Computed values

crystal & symmetry & case & method & remark & bulk modulus B [GPa] & measured \\
\hline
tetragonal KAlTe$_{2}$ & #84 & - & GGA-PBEsol & - & 6 & - \\
MnIr2Sn4 & R-3m & on the lattice of MnIr2Al4 & r²SCAN & - & 394 & - \\
hexagonal Cd$_{3}$S$_{2}$Te & #186 & - & GGA-PBEsol & - & 52 & - \\
rhombohedral ZrTeFI & #160 & fixed ZrTeHI cell & r2SCAN+D3(BJ) & - & 60 & - \\
tetragonal Mn$_{4}$Co$_{3}$Fe & #123 & - & LDA & - & 253 & - \\
hexagonal PtCu$_{6}$Ge & #187 & - & SevenNet-l3i5 (machine-learned potential) & - & 153 & - \\
monoclinic Sc$_{4}$As$_{2}$SbSe & #10 & - & PET-OMat-S (machine-learned potential) & - & 77 & - \\
hcp Cu & #194 & - & GFN1-xTB (tight binding) & - & 73 & Cu (Fm-3m): bulk modulus 140 GPa (293 K, soft) \\
cubic ordered Mg$_{0.25}$Zn$_{0.75}$S & #215 & - & HISS & - & 76 & - \\
WMo2TaSe8 & P3m1 & - & rVV10 & - & 50 & - \\
rhombohedral Fe$_{2}$Sb$_{3}$ & #167 & - & SevenNet-0 (machine-learned potential) & doubtful: it relaxed to a cell whose proportions differ from the given one's by over 8% & 103 & - \\
trigonal BaLuO$_{6}$I & #149 & - & SevenNet-0 (machine-learned potential) & - & 70 & - \\